Calculated properties

AlGa₃Cu₄O₈ (P3̄m1, #164) | PBEsol | elastic stiffness c13: 106.2 GPa | elastic stiffness c33: 518.9 GPa | elastic stiffness c44: 32.94 GPa | Poisson's ratio (Voigt–Reuss–Hill average): 0.327
Mo₃NbS₈, nanosheet | r²SCAN | a-axis lattice constant: 3.239 angstrom | lattice parameter b: 11.22 angstrom | geometric thickness (center to center of the outermost atoms): 3.113 angstrom
Zr3Te2Se (R32) | r²SCAN | G_VRH: 63.61 GPa | aggregate Young's modulus Y (VRH): 159.0 GPa | mixing energy relative to ZrTe and ZrSe in the P6̄m2 structure: 44.32 meV/atom | Poisson's ratio (Voigt–Reuss–Hill average): 0.250 | aggregate compressional wave velocity VP: 5.100 km/s | vt (polycrystal): 2.945 km/s
NbLiO₂ (P6₃/mmc, #194) | PBEsol+DMFT | long-time d-shell moment in the paramagnet (maximum over sites): 0.000 μ_B | largest instantaneous d-shell moment m_inst: 1.510 μ_B
Sc2Hf2Ir3 (R-3m) | HSE06 | electronic DOS in a window of about ±0.4 eV centered on the Fermi energy: 0.278 states/eV per atom
SnCoTi₄ (P4/mcc, #124), (101)-oriented surface, 8.0 Å thick film | LDA (remark: doubtful: it includes the strain energy of another functional's geometry) | E_surf: 1.70 J m-2
K4Ta3BiO12 (Im-3m), neutral O vacancy (next to 1 Bi and 1 Ta), 40-atom cell, from the pure elements | HSE06 (remark: doubtful: it includes the strain energy of another functional's geometry) | formation energy: 1.53 eV
Ti₃ZrTe₈, nanosheet | mBEEF | work function φ: 5.17 eV
Sc₂S (P6₃mc, #186), N_{S}, 1 out of 8 | PBEsol (remark: doubtful: the average over energy may be far from the value at the Fermi level itself, and can even change the other way) | electronic DOS in a window of about ±0.4 eV centered on the Fermi energy: 0.870 states/eV per atom
Sr3Sn4Sb (I4/mcm) | HSE06 | electronic DOS in a window of about ±0.4 eV centered on the Fermi energy: 0.429 states/eV per atom
SnCdPb₂Se₄ (R3m, #160), (112̄0)-oriented surface, 4.2 Å thick film | HSE12 | calculated lowest direct band-gap energy E_dir: 2.477 eV
Ga₂BaO₄ (Cc, #9) | HSE06 | calculated largest energy gap near the Fermi level: 4.663 eV | calculated electronic gap between occupied and empty levels: 4.663 eV
HgCd₂MgTe₄ (Amm2, #38) | DD-PBE0 | calculated largest energy gap near the Fermi level: 1.088 eV | calculated electronic gap between occupied and empty levels: 1.088 eV
AlZnCa₆ (I4/mmm, #139), (100)-oriented surface, 13.2 Å thick film | r²SCAN | E_surf: 0.59 J m-2
HfGe (Fm3̄m, #225), (001)-oriented surface, 5.4 Å thick film | r²SCAN+SOC | electronic DOS in a window of about ±0.2 eV centered on the Fermi energy: 0.332 states/eV per atom
RhNb₁₅ (Pm3̄m, #221) | r²SCAN | electronic DOS in a window of about ±0.4 eV centered on the Fermi energy: 1.121 states/eV per atom
Sb₃Se₄ (R3̄m, #166), P_{Se} (3-fold site), 1 out of 16 | BEEF-vdW (remark: doubtful) | substitution energy: 0.25 eV
BaKSb (P6₃/mmc, #194), (112̄0)-oriented surface, 8.9 Å thick film | HSE06 | electron affinity (EA): 2.40 eV
Cu₂GeS₂Te (Imm2, #44), N_{S}, 1 out of 10 | r²SCAN | substitution energy: 2.22 eV
PtLaGe₂ (Cmcm, #63), (001)-oriented surface, 11.0 Å thick film | HSE06 (remark: doubtful: it includes the strain energy of another functional's geometry) | E_surf: 1.03 J m-2
V₂ZrTe₆ (C2/m, #12), nanosheet, layer count 1 | r²SCAN (remark: doubtful: the cells may differ in a second way, such as a distortion that only some of them made, so their differences needn't come from the stated change) | total magnetic moment per atom: 0.32 μ_B/atom
anti-PbCl2-type Rb₂Te, (010)-oriented surface, 11.0 Å thick film | HSE12s+SOC | calculated Eg: 1.98 eV; vs lab value: bulk Rb2Te (phase not stated): band gap = 3.3 eV
InGaSeTe, sheet | HISS (remark: doubtful) | electron affinity (EA): 4.45 eV
Co₆NbTi₅ (Immm, #71), (010)-oriented surface, 9.7 Å thick film | HSE06 | work function φ: 3.89 eV
Zn₃S₂Te (P6₃mc, #186) | MACE-MPA-0 (machine-learned potential) (remark: without LO-TO splitting) | top zone-centre optical mode: 301 cm-1
Sb₄SeTe₅ (Imm2, #44), (010)-oriented surface, 12.3 Å thick film | PBEsol | mean nearest-neighbor separation: 2.853 angstrom | slab thickness d between the centres of the outermost atoms: 15.74 angstrom | minimum distance between any two atoms: 2.728 angstrom
Cu₃Ag₅ (P4mm, #99), Fe_{Cu} (site 1 of 3), 1 out of 12 | PBEsol | substitution energy: 0.94 eV
B₃P₂As (P3m1, #156), (112̄0)-oriented surface, 8.1 Å thick film | HSE06 (remark: doubtful: it includes the strain energy of another functional's geometry) | E_surf: 1.91 J m-2
ZnV2O4 (I41/amd) | HSEsol (remark: not the ground state; doubtful: the cells may be in different spin or electronic states, so their differences needn't come from the stated change) | electronic DOS in a window of about ±0.4 eV centered on the Fermi energy: 0.018 states/eV per atom
Rb2CaAgF6 (P4/mmm), neutral Rb vacancy, 30-atom cell, from the pure elements | PBEsol | formation energy: 4.52 eV
HgAgSI (P2₁2₁2₁, #19), Br_{I}, 1 out of 8 | r²SCAN | calculated largest energy gap near the Fermi level: 1.801 eV | calculated electronic gap between occupied and empty levels: 1.801 eV
RuMoGe (P6̄m2, #187), (112̄0)-oriented surface, 10.5 Å thick film | rev-vdW-DF2 | calculated Eg: 0.00 eV